First-principles data

Crystal & Symmetry & Case & Functional & Remark & Result \\
\hline
τ-MnAl & P4/mmm & $\mathrm{Lu_{Mn}}$, 1 in 16 & HSE06 hybrid DFT & doubtful: it includes the strain energy of another functional's geometry & energy of substitution -0.3 eV \\
MnNiSn (110) surface & F$\bar{4}$3m & 10.2 Å film & r2SCAN meta-GGA & - & work function Φ 4.3 eV \\
LiTl$_2$GaF$_6$ (11$\bar{2}$0) surface & P$\bar{3}$m1 & 5.9 Å film & r2SCAN meta-GGA & - & ionization potential (IP) 7.4 eV \\
PtPdNi$_2$ & P4mm & $\mathrm{Au_{Ni}}$ (next to 8 Ni and 4 Pt), 1 in 16 & r2SCAN meta-GGA & - & DOS within ~0.4 eV of E$_F$ 1.004 states/eV per atom; spin polarization near the Fermi level -57.59 %; net spin magnetic moment per cell 16.87 Bohr magnetons; maximum site-projected spin moment 0.943 Bohr magnetons \\
Ba2PbF6 & Immm & (001) surface, 19.2 Å film & DFT-LDA & - & calculated energy band gap 4.7 eV \\
VNi$_2$Ge & - & (010) film, about 8 Å thick (on the ordered crystal's own axes), with Pt for the outermost Ni & r2SCAN meta-GGA & - & calculated energy band gap 0.0 eV \\
Ta$_5$Ru$_6$Ni & Immm & - & HSE06 hybrid DFT & doubtful: it includes the strain energy of another functional's geometry & formation energy from the elements -0.5 eV/atom \\
InNiBi & F-43m & Pt substituting for Ni, 1 in 8 & DFT (PBEsol) & - & DOS within ~0.4 eV of E$_F$ 0.456 states/eV per atom \\